DFT results

At the r²SCAN level, orthorhombic Sc3Fe2Si3 (Cmcm) shows a stiffness matrix element C11 of 221 GPa, a stiffness matrix element C12 of 76.9 GPa, a stiffness matrix element C13 of 45.2 GPa, a stiffness matrix element C22 of 194 GPa, a stiffness matrix element C23 of 47.4 GPa and a stiffness matrix element C33 of 233 GPa.
According to r²SCAN, monoclinic Ag3Au4Al2 (C2/m) has a heat of formation of -0.18 eV/atom.